First-principles data

1. Cs2O in P21/c: GGA-PBE ΔHf -0.92 eV atom⁻¹; vs experiment: Cs2O (R-3m): formation enthalpy -82.7 kcal/mol (298 K)
2. LiReO4 in F-43m: r2SCAN+U ΔHf -2.08 eV atom⁻¹; vs experiment: LiReO4 (phase not stated): formation enthalpy -1060.4 kJ/mol (298.15 K)
3. tetragonal SrYCuCoO₅ in P4mm: r²SCAN ΔHf -2.29 eV atom⁻¹
4. hexagonal MoNiP in P6̄2m: r²SCAN ΔHf -0.58 eV atom⁻¹